DFT results

[r2SCAN+rVV10//rev-vdW-DF2] reaction MoF5(g) + 5/2 chd(g) → Mo(s) + 5/2 C6H6(g) + 5 HF(g), chd: 1,3-cyclohexadiene (remark: this method missed its lab check, putting depositions too far uphill): reaction energy (electronic) = 0.53 eV, free energy change of the reaction at 200 °C, 1 bar of each gas = -1.94 eV, free energy change of the reaction at 300 °C, 1 bar of each gas = -2.42 eV, free energy change of the reaction at 400 °C, 1 bar of each gas = -2.91 eV
[RPBE//rev-vdW-DF2] overall ALD reaction RuCl4(g) + 4 SiH(CH3)3(g) → Ru(s) + 4 SiCl(CH3)3(g) + 2 H2(g) (remark: this method missed its lab check, putting depositions too far uphill): reaction energy (electronic) = -5.30 eV, free energy change of the reaction at 200 °C, 1 bar of each gas = -5.64 eV, free energy change of the reaction at 300 °C, 1 bar of each gas = -5.70 eV, free energy change of the reaction at 400 °C, 1 bar of each gas = -5.76 eV